Ta6CrFe5 (space group Cmmm) | r2SCAN | atomic volume 14.3 A^3/atom
HoCrO3 (space group Pnma) | r2SCAN+U | CBM effective mass 1.40 m_0
La4GaGe2 (space group I-42d) | r2SCAN | magnetic moment per atom 0.00 μB per atom
SrZn3Sb3 (space group P6_3/m) | r2SCAN+rVV10 | CIE L* 64 | CIELAB a* -3 | yellowness (b*) -11 | C* 12